PET-OMat-S (machine-learned potential) gives Y2Ru3Ag in R-3m, #166 an isotropic shear modulus μ (Hill approximation) of 36.93 GPa, a Hill-averaged Young's modulus of 101.7 GPa, an elastic stiffness c11 of 199.5 GPa, an elastic stiffness c12 of 147.3 GPa, an elastic stiffness c13 of 91.39 GPa and an elastic stiffness c33 of 189.4 GPa.

DFT (PBEsol) gives NiGe in P213 (+1% uniaxial strain along [111]) (remark: doubtful: the average over energy may be far from the value at the Fermi level itself, and can even change the other way) an average DOS within approximately ±0.2 eV of the Fermi level of 0.413 states/eV per atom.

PBEsol+D3(BJ) gives Sr4Al6O12S in I-43m, #217 a theoretical bandgap energy of 3.38 eV.

PET-OMAD-S+D3(BJ) (machine-learned potential) predicts that Ti2N2BrI in Pmm2, #25 has an isotropic shear modulus μ (Hill approximation) of 42.65 GPa, a Hill-averaged Young's modulus of 103.7 GPa and a Poisson's ratio from the Hill-averaged bulk and shear moduli of 0.216.